- Q³ α-cristobalite SiO2(101) surface (4.9 SiOH nm⁻²), band of the O-H stretch of weakly hydrogen-bonded OH bonded to Si (the lower in wavenumber of 2 such; one mode per cell) at the reacting site before the step O-H* + Hf(NEtMe)4 → O-Hf(NEtMe)3* + HNEtMe, cell area 1.6 nm²: rev-vdW-DF2 (remark: such values missed their lab check in r2SCAN+rVV10) band position (harmonic approximation) 3540 cm⁻¹